Computed values

formula & symmetry & case & method & result \\
\hline
Ni0.875Cu0.125O & Fm-3m & random substitutional alloy & r2SCAN+U & average magnitude of the local Cu spin moment (atomic spheres) 0.62 μ_B; average magnitude of the local Ni spin moment (atomic spheres) 1.65 μ_B \\
ordered Hf0.5Zr0.5O2 & Pc & yttrium–lanthanum complex (Y_{Hf}–La_{Hf}), modeled as an ordered alloy & PBE0 & transition level (0/2-) above E_v 1.55 eV \\
BaTeSe3 & Pnma & (001) surface, terminated by Se over Ba, from the bulk band edges & HSE06 hybrid DFT & EA 3.16 eV \\
CaCu2F12 & P-4m2 & - & HSE06 hybrid DFT & calculated monolayer bandgap E_g 2.44 eV \\